Q: What does r2SCAN give for tin interstitial in amorphous HfO2 (defect charge +4, energetically preferred site of each cell, arithmetic mean over cells) (remark: a learned potential made the glass)?
A: The Bader charge on the Sn atom is 2.55 e and the net spin moment is 0.0 Bohr magnetons.

Task: estimate the PBEsol result for the band of the scissor of SH2 bonded to Zn (the lower in wavenumber of 2 such; one mode per cell) at the reacting site after the step S-H* + SiMe3(NMe2) → S-SiMe3* + HNMe2 on zincblende ZnS(110) surface with one H2S adsorbed per surface Zn atom and 1/3 of the molecules dissociated to SH + H (1.2 nm² surface cell) (remark: the product may have lower forms).
Answer: harmonic frequency 995 1/cm

Task: estimate the HSE06 on r2SCAN geometries result for an O atom (bonded to 1 Ga and 3 Zn; 3.27 Å from the defect) at an O vacancy (charge 0; the missing O was bonded to 2 Ga and 1 Zn; nearest metals Ga at 1.4 Å, Zn at 1.8 Å, Ga at 2.0 Å, Zn at 3.1 Å and Zn at 3.2 Å) in amorphous Ga-Zn oxide (Ga:Zn = 1:1) (remark: such values missed their lab check; a learned potential made the glass).
Answer: C_Q (e²qQ/h) of ¹⁷O -3.73 MHz

Q: What does B3LYP-D4/C-PCM give for the Si-O hydrolysis step in acidic wet etching of SiO2 (modeled by the Si(OH)F2-OSiH3 cluster) with aqueous H3O⁺ (4 additional explicit H₂O, etchant at 1 mol L⁻¹, associative reaction path) (remark: this method missed its lab check; probably too high, as the hydronium must stay beside the bond)?
A: The Gibbs free energy rise ΔG (25 °C, between the two barrier-defining points of ωB97M-V) is 65.1 kJ/mol.

Q: What does HSE06 give for O_i near the Al2SiO5/GaN(0001) interface (3.1 Å into the amorphous Al2SiO5 from interface 2, the N face, (000-1), of GaN against Al2SiO5, bonded to 1 Al + 1 O at charge +1, bonded to 1 Al + 1 Si at charge -2) (remark: one site in one model; the defect moves or rebonds away from this site)?
A: The net spin magnetic moment in charge state -2 is 0.00 Bohr magnetons, the O–Si bond length, the shortest bond of the O atom, in charge state -2 is 1.571 angstrom and the IAO charge of the O atom, charge state -2 is -0.92 e.

Task: estimate the r2SCAN result for Cl_C–B_Si in 4H-CSi (most stable configuration of each charge state) (remark: not checked against measurements).
Answer: relaxation volume in charge state 0 5.4 Å3, biaxial strain coefficient of the formation energy, (001) plane, tensile strain positive, charge state q = 0 -192 meV/%, strain derivative of the defect formation energy for uniaxial stress along [100] (tensile strain positive), charge state 0, minimum over defect orientations -111 meV/% and highest slope of formation energy vs. tensile strain among defect orientations, uniaxial stress along [100], charge 0 -49 meV/%

Task: estimate the HSE06 result for H_i defect in amorphous In-Si oxide, cation ratio In:Si = 14:1 (sample of 18 electron-trapping sites, Fermi energy at the conduction band edge) (remark: a learned potential made the glass; not checked against measurements).
Answer: percentage of sites whose stable charge state is +1 100 %

Q: What does r2SCAN give for NSc (Fm-3m) (under uniaxial tension along [111], all other stress components relaxed) (remark: past the first instability in r2SCAN)?
A: The tensile stress (true) at 25% extension is 81.6 GPa, the tensile stress (true) at 27.5% extension is 85.4 GPa, the tensile stress (true) at 30% extension is 88.4 GPa, the tensile stress (true) at 32.5% extension is 90.7 GPa, the tensile stress (true) at 35% extension is 91.5 GPa and the tensile stress (true) at 37.5% extension is 92.7 GPa.

Task: estimate the transition-state theory on r2SCAN+rVV10 result for the reaction SiH3(NiPr2) → SiH3* + NiPr2* (dissociative adsorption) on clean anatase TiO2(101) (cell area 1.16 nm²) (remark: this method missed its lab check on barriers).
Answer: decadic logarithm of the unimolecular rate constant (s⁻¹) for reaction of the adsorbed complex at 100 °C 4.6, decadic logarithm of the unimolecular rate constant (s⁻¹) for reaction of the adsorbed complex at 200 °C 6.3, decadic logarithm of the unimolecular rate constant (s⁻¹) for reaction of the adsorbed complex at 300 °C 7.4 and decadic logarithm of the unimolecular rate constant (s⁻¹) for reaction of the adsorbed complex at 400 °C 8.1

Task: estimate the RPBE//rev-vdW-DF2 result for dissociation of adsorbed Rh(hfac)(CO)2 into adsorbed Rh(CF3C(O)CC(CF3)O)(CO)2 and adsorbed H on Rh(111) carrying 5.7 preadsorbed CO per nm² (1.57 nm² cell, hfac: hexafluoroacetylacetonate) (remark: the barrier may be too high, as the path starts above the reactants' lowest state).
Answer: transition-state energy referenced to the vapour-phase reactant 2.60 eV and change in apparent activation energy relative to the clean surface, both measured from the gas phase 1.72 eV

Task: estimate the r2SCAN+rVV10 result for the ligand transfer F* + Zn(CH3)2 → CH3* + ZnF(CH3), which hands CH3 to a top Sc atom (originally bonded to 5 F) on ScF3(100) slab at its fivefold-coordinated site (1.62 nm² supercell) (remark: the product has a lower form).
Answer: d_C-Sc (new bond, product) 2.17 angstrom

Task: estimate the HSE06 ΔSCF result for an O atom (bonded to 2 Si at 1.69 to 1.73 Å and 1 Al at 1.92 Å; 5.0 Å from the defect's centre; 2.6 Å into the amorphous SiO2 from the interface) at an O vacancy (charge +2; 0.5 Å into the amorphous Al2O3 from the interface) in a stack of all-amorphous Al2O3-on-SiO2 stack (remark: atoms' shifts narrowly missed their lab check; one small model of the interface; includes a wider rearrangement of the stack; includes this model's interface dipole).
Answer: O 1s core-electron binding energy shift (ΔCEBE), zeroed at the interior average of the amorphous Al2O3 film without the defect 2.90 eV

Task: estimate the DD-PBE0 on HSE06 geometries result for P_Si–Al_Si in HfO4Si (I41/amd) (charge state -1, total spin 1/2, approximate point group C1) (remark: this charge is never the stable one).
Answer: spin population summed over all Al atoms 0.00 electrons, spin population summed over all Hf atoms 0.04 electrons, spin population summed over all O atoms 0.47 electrons, spin population summed over all P atoms 0.48 electrons and spin population summed over all Si atoms 0.01 electrons

Q: What does r2SCAN give for Ru (Fm-3m) ((111)[11-2] shear at a constant hydrostatic pressure of 4 GPa, other stress components relaxed, stress and strain relative to the hydrostatic state)?
A: The minimum eigenvalue of the acoustic tensor at 7% shear strain is 134.9 GPa.

Task: estimate the r2SCAN result for an O atom (bonded to 4 Ga at 1.94 to 2.15 Å) in amorphous In-Ga oxide (In:Ga = 1:5) (defect-free, quenched sample 7) (remark: such values missed their lab check; a learned potential made the glass).
Answer: C_Q (e²qQ/h) of ¹⁷O -2.52 MHz and electric field gradient asymmetry parameter 0.86

Q: What does r2SCAN+rVV10 give for a surface O atom (bonded to H and Si, and to Ni of the adsorbate; 0.1 Å below the adsorbate-free surface's top heavy atom) beside the adsorbed product of the step O-H* + Ni(acac)2 → O-Ni(acac)* + Hacac on α-cristobalite SiO2(101) with 4.9 single silanols per nm² (coverage 0.61 per nm²) (remark: the product may have lower forms)?
A: The internuclear distance of the oxygen-hydrogen bond is 0.97 angstrom, the internuclear distance of the oxygen-silicon bond is 1.66 angstrom and the surface–adsorbate O–Ni bond length is 2.09 angstrom.

Task: estimate the r2SCAN result for an O atom (bonded to 2 In and 1 Ga; 3.81 Å from the defect) at an O vacancy holding one H (charge +1; as H on metal; the missing O was bonded to 2 In and 1 Ga; nearest metals In at 1.9 Å, Ga at 2.0 Å, In at 2.5 Å, In at 3.4 Å and In at 3.4 Å) in amorphous indium-gallium oxide (2:1 In:Ga) (remark: such values missed their lab check; a learned potential made the glass).
Answer: C_Q (e²qQ/h) of ¹⁷O 3.11 MHz and electric field gradient asymmetry parameter 0.49

Task: estimate the PBE0-D3(BJ)//ωB97X-D3(BJ) result for the Nb(CH3O)4(HCHO) + OH abstraction channel of the gas-phase O + Nb(CH3O)5 reaction (remark: the same calculation in ωB97M-V missed its lab check on transition metals' reaction enthalpies).
Answer: ΔH of reaction at 298 K -53.0 kJ/mol

Q: What does rev-vdW-DF2 give for HI adsorbed on Mo(321) precovered with 6.3 I per nm² (1.11 nm² cell) (remark: an adsorbed state may be short-lived)?
A: The shortest I–Mo bond length between adsorbate and surface is 2.86 angstrom and the I–H bond length in the adsorbate is 1.70 angstrom.

Task: estimate the rev-vdW-DF2 result for SiH3Cl* → SiH3* + Cl* on I-precovered, Si-terminated TaSi2(10-12) (6.5 I/nm²) (supercell area of 1.53 nm²) (remark: this method missed its lab check on clean surfaces' barriers; the surface itself rearranges; the layer rearranges into a higher form than its reference, and a lower one may exist; an adsorbed state may be short-lived; the barrier may be far too high, as the path may not begin at the reactant's lowest pose; the search may have missed a lower arrangement of the layer).
Answer: reverse barrier height, E_b,rev, from products at infinite separation on the surface 0.73 eV

Q: What does PBEsol on r2SCAN geometries give for an extra Fe atom in amorphous fluorosilicate glass (SiOF) with 7% F (defect charge 0, energetically preferred site of each cell, arithmetic mean over cells) (remark: not checked against measurements; the glass is a bond-switching model)?
A: The heat of solution relative to bulk Fe is 4.32 eV and the dissolution energy with respect to a free Fe atom is -1.34 eV.

Task: estimate the PBEsol result for the band of the La-F stretch of F bonded to three La (mixed with the symmetric La-F stretch of F bonded to two La; antisymmetric La-F stretch of F bonded to three La; one mode per cell) on fluorinated hexagonal La2O3(0001), with 15.0 F per nm² (1.2 nm² surface cell) (remark: not checked against measurements; one of several forms of this termination; less sure, as it couples to atoms that were held; rough, from few k-points).
Answer: infrared band strength per cell, summed over the two in-plane axes 200 km/mol

Task: estimate the ωB97X-D3(BJ) result for the gas-phase oxidative addition Ir(C2H4)(acac) + CH3CH2I → Ir(C2H4)(C2H5)(acac)I (acac: acetylacetonate).
Answer: Δ‡S at 298 K and 1 bar (singlet PES, referenced to separated reactants) -189.5 J/(mol K) and zero-point vibrational energy contribution to the enthalpy of activation from separated reactants along the singlet path 0.8 kJ/mol

Q: What does PBEsol on HSE06 geometries give for Ge_Zr–C_O in monoclinic O2Zr (charge -1, spin 1/2, on the O site with 4 Zr at a mean 2.21 Å, about C1 symmetry, nucleus: C with 1 Ge at 1.91 Å and 3 Zr at 2.32 to 2.50 Å, part of the defect and with the most spin) (remark: this charge is never the stable one)?
A: The isotropic ¹³C hyperfine coupling constant is 45.5 MHz, the ¹³C anisotropic hyperfine parameter b (A∥ = a + 2b) is 55.8 MHz and the local spin population from Voronoi analysis is 0.672 electrons.

Q: What does RPBE//rev-vdW-DF2 give for the reaction cyclo[C(CH2CH3)(Si)CHCHCHCH]* → (EtCp)* + Si* on Co/Si-terminated CoSi2(110)?
A: The E_a from the adsorbed reactant is 0.78 eV.

Task: estimate the LAK on r2SCAN geometries result for an In atom (bonded to 6 O; to 7 O without the defect; 2.26 Å from the defect) at an O vacancy holding one H (charge +1; as H on metal; the missing O was bonded to 2 In and 2 Ga; nearest metals Ga at 1.6 Å, In at 2.2 Å, In at 2.3 Å, Ga at 2.6 Å and Ga at 3.6 Å) in amorphous indium-gallium oxide (1:1 In:Ga) (remark: such values missed their lab check, which had only other elements; a learned potential made the glass).
Answer: C_Q (e²qQ/h) of ¹¹⁵In -93 MHz

Q: What does ωB97M(2) with measured sublimation enthalpies give for the reaction Ni(Me-amd)2(g) + SiH4(g) → Ni(s) + [CH3][N]1[SiH]2[N]([CH3])[C]12[CH3](g) + C2H6(g) + 2 CH2NH(g) (Me-amd: N,N'-dimethylacetamidinate) (remark: the same calculation in ωB97M-V missed its lab check)?
A: The enthalpy change of the reaction at 298 K is 1.12 eV.

Task: estimate the LC-ωPBE-D3(BJ)/SMD//B3LYP-D4 result for wet-chemical Si-Si bond oxidation by aqueous peracetic acid in a Si(OH)3-SiH2OH cluster representing silicon (3 additional explicit water molecules, 1 M etchant, stepwise oxidation) (remark: this method missed its lab check; a lower path may exist).
Answer: largest free energy barrier at 25 °C measured from the reactants or any preceding minimum 84.5 kJ/mol and base-10 logarithm of the per-bond Eyring rate in s⁻¹ at 25 °C and an etchant concentration of 1 mol L⁻¹ -2.0

Task: estimate the RPBE ΔSCF on r2SCAN+rVV10 geometries result for a Co atom (bonded to 3 C, and to 2 Si and 2 Ni of the surface) of intact adsorbed CoCp(CO)2 on pristine NiSi(010) in the Pnma setting with b as the smallest lattice parameter (0.89 nm⁻² coverage) (remark: its lab check passed, but had no case like this; the thin slab distorts; the surface is metastable, as it has a lower form; partly dissociated, with a bond stretched by over 18%; its calibration, in a metal, may not carry over; less sure for a transition metal in a compound).
Answer: BE(Co 2p3/2) relative to the Fermi edge with single-line experimental calibration 779.02 eV

Task: estimate the transition-state theory with Eckart tunneling on r2SCAN-D4//ωB97X-D3(BJ) result for the gas-phase abstraction Ru(CH2CHCHCH2)(PhEt) + NH2 → Ru(cyclo[C(CH2CH2)CHCHCHCHCH])(CH2CHCHCH2) + NH3 (PhEt: ethylbenzene) (remark: not checked against measurements).
Answer: log10 of the high-pressure-limit rate constant (cm³ molecule⁻¹ s⁻¹) at 100 °C -15.4, log10 of the high-pressure-limit rate constant (cm³ molecule⁻¹ s⁻¹) at 200 °C -15.2, log10 of the high-pressure-limit rate constant (cm³ molecule⁻¹ s⁻¹) at 300 °C -14.9 and log10 of the high-pressure-limit rate constant (cm³ molecule⁻¹ s⁻¹) at 400 °C -14.7

Task: estimate the LAK with a full core hole on r2SCAN geometries result for an O atom (neighbours In at 2.08 Å (which has 6 O), In at 2.09 Å (5 O), In at 2.12 Å (6 O), In at 2.53 Å (7 O)) in amorphous indium-zinc oxide (5:1 In:Zn) (pristine, quenched model 6, 1 eV broadening, energies calibrated against the measured ZnO peak) (remark: such values missed their lab check; a learned potential made the glass).
Answer: O K-edge absorption onset at a cross section of 0.25 Mb 531.37 eV, intensity-weighted mean energy of the O K-edge absorption (528–548 eV) 538.46 eV, X-ray absorption peak energy E_p (O K edge, 1st of 2 peaks) 533.6 eV and O K-edge NEXAFS peak energy (2nd peak out of 2) 538.1 eV

Task: estimate the r2SCAN on r2SCAN+rVV10 geometries result for a C atom (bonded to 3 F and C; C-F 1.34 Å, C-C 1.53 Å) of intact adsorbed hexafluoroacetylacetone (enol) on bare Pt(111) (coverage 0.94 per nm²).
Answer: Bader effective charge of carbon in the ground state 1.88 e, Q_Bader of C (final state, incl. core-hole charge) 0.85 e and number of electrons gained by the adsorbate on core-hole formation from Bader analysis, which overestimates the charge transfer 0.63